{"formula": "AlH(CH3)2 on NiAl(110) (Al/Ni termination) precovered by N,N′-diisopropylacetamidinate at 1.2 per nm²", "case": "1.64 nm² cell, iPr-amd: N,N'-diisopropylacetamidinate", "xc": "rev-vdW-DF2", "remark": "this method missed its lab check on clean surfaces", "adsorption energy (negative if bound) [eV]": -1.73}